* HfCl4/c-TaN(100), clean surface, distorted, undissociated, 0.65 molecules/nm²: vdW-DF2 (remark: the same calculation in r2SCAN+rVV10 missed its lab check; the clean slab has a lower form in this method; the thin slab distorts; the surface is metastable, as it has a lower form) adsorption energy, defined as E(adsorbate/surface) − E(surface) − E(free adsorbate) -2.77 eV
* amorphous InGaZnO4 generated with a cooling rate of 3 K/ps, Ga atom (with a share of the trapped electrons; neighbours O at 1.93, 2.02, 2.04 and 2.09 Å; nearest metal In at 2.76 Å; 3.01 Å from the defect) at interstitial H (charge -1; as a hydroxyl; nearest metals Zn at 2.3 Å, Zn at 2.5 Å, In at 2.6 Å, In at 2.6 Å and Ga at 3.0 Å): r²SCAN (remark: not checked against measurements; a learned potential made the glass; it may ionize in a larger cell; metals trap two of the electrons, and in HSE06 such forms are almost never as stable as charge +1; without the cell's charged background, about 0.2 eV higher per unit of positive charge; with the core hole its sign may differ) initial-state Ga 1s core-level binding energy shift relative to the Ga average in the defect-free film 0.13 eV, initial-state ΔBE(Ga 1s) vs. the same atom without the defect -0.07 eV
* anatase TiO2 with 2 Sc for Ti and 1 W for Ti in 8 formula units, lowest arrangement found, stress-free, space group Cm, the ideal anatase cell's axes a ≤ b: PBEsol on r2SCAN+rVV10 geometries (remark: not checked against measurements) a-axis Born effective charge averaged over the W atoms 6.95 e, ⟨Z*bb⟩ of W 7.25 e, mean Born effective charge Z*cc of W 7.51 e, a-axis Born effective charge averaged over the O atoms -3.03 e, ⟨Z*bb⟩ of O -2.97 e, mean Born effective charge Z*cc of O -2.64 e
* amorphous Ga-Zn-O with Ga:Zn = 1:1, Zn atom (bonded to 4 O; 3.05 Å from the defect) at an O vacancy holding two H (charge +2; as one H on metal and a hydroxyl; the missing O was bonded to 2 Ga and 1 Zn; nearest metals Ga at 1.7 Å, Ga at 2.1 Å, Zn at 2.2 Å, Zn at 3.3 Å and Zn at 3.5 Å): r²SCAN (remark: such values missed their lab check; a learned potential made the glass) ⁶⁷Zn quadrupole coupling constant (C_Q) 32.2 MHz, asymmetry ηQ of the quadrupole coupling tensor 0.87
* stack of nitrided SiO2 on 4H-SiC(11-20), IF1: HSE06 (remark: one small model of the interface; this method missed its lab check) valence band offset (VBM of 4H-SiC less that of amorphous SiO2) 2.53 eV, conduction band offset (CBM of amorphous SiO2 less that of 4H-SiC) 1.80 eV
* NH3 adsorbed on F-terminated Si(111), with one F on each top Si atom, undissociated, 0.87 molecules/nm²: RPA@PBEsol//r2SCAN+rVV10 (remark: not checked against measurements; an idealized termination) adsorption energy, defined as E(adsorbate/surface) − E(surface) − E(free adsorbate) -0.27 eV
* gaseous B(NHMe)3: PBE0-D3(BJ) B-N bond length (central atom to ligand) 1.428 Å, partial charge on the central B from IAO population analysis 0.40 e, central-atom B charge from Bader charge analysis 2.26 e
* amorphous SiO2 with 1.4 free OH per nm², etch step (*O)3SiF + HCl(g) → (*O)2SiClF + *OH (HCl breaking the Si-O back bond), at the Si that starts bonded to F at 1.58, O at 1.62, O at 1.64 and O at 1.66 Å, whose 1.66 Å bond breaks, 1.45 nm² cell: HSE06-D3(BJ)//r2SCAN+rVV10 (remark: r2SCAN+rVV10 missed its lab check on barriers; one patch of a glass that a learned potential made; one site of one small amorphous model; the surface is metastable, as it has a lower form) barrier height ΔE‡ above the adsorbed pre-reaction complex 0.88 eV, transition-state energy relative to the separated reactants 0.55 eV, back-reaction barrier 1.77 eV
* amorphous mixed oxide of indium, gallium and zinc in the atomic proportions 3:1:1, In atom (bonded to 6 O; 3.68 Å from the defect) at interstitial H (charge -1; as a hydroxyl; nearest metals In at 2.5 Å, In at 2.6 Å, In at 2.7 Å, Zn at 2.8 Å and In at 2.8 Å): r²SCAN (remark: such values missed their lab check, which had only other elements; a learned potential made the glass; metals trap two of the electrons, and in HSE06 such forms are almost never as stable as charge +1; includes a lasting rearrangement of the glass) ¹¹⁵In C_Q 95 MHz, asymmetry ηQ of the quadrupole coupling tensor 0.85
* gas-phase dissociation SiMe2Cl → SiMe2 + Cl: B2GP-PLYP-D3(BJ)//ωB97X-D3(BJ) (remark: not checked against measurements) D_0 3.82 eV
* an isolated pair of neutral P and Mn atoms, lowest electronic state found, classical scattering by the repulsive part of the potential, by centre-of-mass energy: scalar-relativistic ωB97M-V (remark: not checked against measurements) momentum transfer cross-section σmt at a collision energy of 100 eV 2.99 Å², momentum transfer cross-section σmt at a collision energy of 300 eV 1.80 Å², momentum transfer cross-section σmt at a collision energy of 1000 eV 0.870 Å², momentum transfer cross-section σmt at a collision energy of 3000 eV 0.395 Å²
* Pt [Fm-3m], adsorbed atomic H on the (111) surface, unreconstructed, with the B step (close-packed, with a triangular microfacet), on the vicinal (332) surface with terraces 12.8 Å wide, one H per 8.3 Å of step, with H at the step, bonded to 2 Pt of the step's edge and 1 Pt of the step's foot: PBEsol (remark: not checked against measurements; on a coarse k-mesh; may be a saddle) E − E(most stable step site) 0.10 eV
* W substituting for Ta in amorphous Ta75Si25, mean across local environments, one per site: r²SCAN (remark: a learned potential made the glass) q_Bader(W) -0.55 e, Bader volume of W 18.8 Å^3, atomic magnetic moment of W 0.0 μB, distance from W to its nearest neighbor 2.46 Å
* pristine MgO(100), O atom (bonded to Mo, and to Mg of the surface; O-Mo 1.71 Å, O-surface Mg 2.18 Å) of intact adsorbed MoO2Cl2, areal coverage of 0.71 per square nanometer: PBEsol ΔSCF on r2SCAN+rVV10 geometries (remark: its lab check passed, but had no case like this; a bond of the surface opens; less sure, as electrons probably drifted into a level that the hole pulls down) O 1s XPS peak position on a binding-energy scale zeroed at the adsorbate-free surface's vacuum level and calibrated with one measured line 535.83 eV, EB(O 1s) − EB(substrate O 1s) 1.79 eV
* hydrogenated amorphous silicon-carbon alloy (a-SiC:H) with 42 at.% H (model composition Si40C44H60), reaction Si-Si + H2 → Si-H + H-Si of one molecule with one Si-Si bond, at one 2.49 Å bond picked for a low product, with the attacked Si bonded to 3 C and 1 Si, and the leaving Si to 1 H, 2 C and 1 Si at angles of 96°, 107° and 119° to the bond, before the molecule comes: r2SCAN+rVV10 (remark: the glass is a bond-switching model) QTAIM charge of the attacked Si center 1.84 e, net Bader charge on the departing Si 2.13 e
* polarite (Pd2PbBi), r2SCAN-optimized geometry with lattice parameters b < a < c: HSE06 (ρ₀λ)_a, constant mean free path 18.8 ×10⁻¹⁶ Ω m², ρ₀λ product along b (constant mean free path approximation) 18.4 ×10⁻¹⁶ Ω m², resistivity–mean free path product for transport along c, constant-λ approximation 25.9 ×10⁻¹⁶ Ω m², ρλ (constant λ, from direction-averaged σ) 20.5 ×10⁻¹⁶ Ω m²